First-principles data

Compound  Symmetry  Case  Theory  Remark  E_form [eV]
MoO2Cl2  Cc  neutral Cl vacancy (site 2 of 2), 30-atom cell, from the pure elements  HSE  doubtful: it includes the strain energy of another functional's geometry  1.2
tetragonal La2RhNi3Si4  P-4m2, no. 115  neutral native La interstitial (La_i), 30-atom cell, μ_i = μ_i(pure element)  GGA-PBEsol  -  4.8
Th3P4-type Pa3As4  -  neutral native As interstitial (As_i), 28-site supercell, μ_As at the As-rich limit  rMS-RPBEl  doubtful: it includes the strain energy of another functional's geometry  1.7
hexagonal Nb4AgSnC2  P-6m2, no. 187  neutral missing Ag atom (v_Ag), 32-atom cell, μ_i = μ_i(pure element)  HSE  doubtful: it includes the strain energy of another functional's geometry  1.8